DFT results

## Nb6C2ON3 (Cm), -2.4% biaxial strain in the (001) plane
SevenNet-l3i5 (machine-learned potential) results
lowest ω_opt(Γ) (< 0 if imaginary): 128.1 cm^-1

## VMoF6 (R-3), +1.5% uniaxial strain along [11-20]
r²SCAN results
lowest ω_opt(Γ) (< 0 if imaginary): 123.4 cm^-1